Computed values

When Mn3Cr3Ti2O16 (P1, #1) is calculated with r2SCAN+U, the NN Cr–O separation is 1.83 angstrom, the NN Ti–O separation is 1.86 angstrom and the NN Mn–O separation is 1.88 angstrom.

When Na2Cu2F5 (C2/m, #12) is calculated with r2SCAN meta-GGA, the NN Cu–F separation is 1.90 angstrom and the NN Na–F separation is 2.22 angstrom.

When BaCuPu2N4 (Cmcm, #63) is calculated with r2SCAN meta-GGA, the NN Cu–N separation is 1.98 angstrom, the NN Pu–N separation is 2.25 angstrom and the NN Ba–N separation is 2.78 angstrom.

We ran r2SCAN meta-GGA on CaMgSc4S8 (R3m, #160) and found that its NN Sc–S separation is 2.48 angstrom, its NN Mg–S separation is 2.56 angstrom and its NN Ca–S separation is 2.61 angstrom.

When Sr2ScRh4Sb3 (P-4m2) is calculated with r2SCAN meta-GGA, the NN Rh–Sb separation is 2.62 angstrom, the NN Sc–Rh separation is 2.68 angstrom and the NN Sr–Sb separation is 3.36 angstrom.

We ran r2SCAN+rVV10 on TlIn2Ga3I6 (C2/m, #12) and found that its NN Ga–I separation is 3.26 angstrom, its NN In–I separation is 3.42 angstrom and its NN Tl–I separation is 3.45 angstrom.

We ran r2SCAN meta-GGA on Sc2SbS (R-3m, #166) and found that its NN Sc–S separation is 2.66 angstrom and its NN Sc–Sb separation is 2.89 angstrom.

When MoBe22 (Fd-3m) is calculated with r2SCAN meta-GGA, the closest Be–Be contact distance is 2.05 angstrom and the NN Mo–Be separation is 2.50 angstrom.

When PtCu5Al6 (Immm, #71) is calculated with r2SCAN meta-GGA, the NN Cu–Al separation is 2.52 angstrom and the NN Pt–Al separation is 2.60 angstrom.

When SrRu2C2 (Fddd, #70) is calculated with r2SCAN meta-GGA, the NN Ru–C separation is 2.04 angstrom and the NN Sr–C separation is 2.96 angstrom.

We ran r2SCAN meta-GGA on Ni3P2 (C2/m) and found that its NN Ni–P separation is 2.25 angstrom.

When Pt5Zn4Al (P4/mmm) is calculated with r2SCAN meta-GGA, the NN Pt–Al separation is 2.62 angstrom and the NN Pt–Zn separation is 2.65 angstrom.